First-principles data

[r2SCAN+rVV10] MgZnSe2 (P-4m2), Pt on Mg's site, an ordered alloy: Bader charge of the Pt atom in charge state 0 = 0.08 e, Bader charge of the Pt atom in charge state -1 = -0.23 e, Bader charge of the Pt atom in charge state -2 = -0.64 e
[DFT-r2SCAN] InAl₃P₄ (P4̄3m), Pt_{In} center, an ordered alloy (remark: this charge state isn't settled): Bader charge of the Pt atom in charge state +1 = -0.24 e, Bader charge of the Pt atom in charge state 0 = -0.22 e, Bader charge of the Pt atom in charge state -1 = -0.29 e